Calculated properties

RuNi3Ge2Si2 (Amm2), +2% uniaxial strain along [010] | r2SCAN meta-GGA | lattice parameter a: 3.040 Å | unit-cell parameter b: 6.866 Å | c-axis length: 9.680 Å | density: 7.866 g/cm³ | nearest-neighbor distance averaged over all atoms: 2.369 Å | shortest Ge nearest-neighbour distance: 2.372 Å
Cd6Be2Se5Te3 (P3m1, trigonal) | GAM | E_f: -0.28 eV atom⁻¹
HfTiS3Se (Cm, monoclinic), under +1.8% shear between [001] and [010] | HSE06+D3 | nearest-neighbor distance averaged over all atoms: 2.460 Å | shortest Ti nearest-neighbour distance: 2.424 Å | largest Ti–ligand distance in the first coordination shell: 2.578 Å
barium indium gallium oxide (Ba2In3GaO8) (P3, trigonal) | HSE06 hybrid DFT | E_f: -1.90 eV atom⁻¹
SrCaSn2O6 (P4/mmm) | WC (remark: doubtful: it includes the strain energy of another functional's geometry) | E_f: -2.23 eV atom⁻¹
PtNi intermetallic (Pmmn, orthorhombic), +1% [001] uniaxial strain | EAM (force field) | elastic strain energy: 0.408 meV/atom | stress along the uniaxial loading direction (positive for tension): 1.012 GPa
KHCl2 (R-3m, rhombohedral), at the lattice parameters of KHBr2 | HSE06 hybrid DFT | calculated lowest direct band-gap energy E_dir: 6.249 eV | shear modulus (VRH average): 2.72 GPa | Hill-averaged Young's modulus: 6.52 GPa | second-order elastic constant C11: 6.43 GPa | second-order elastic constant C12: 1.50 GPa | second-order elastic constant C13: 0.96 GPa
SeO3 (P-42_1c, tetragonal), under an applied pressure of 6 GPa | r2SCAN+D3(BJ) (remark: doubtful) | hole eff. mass (directional harmonic avg.): 4.744 m_e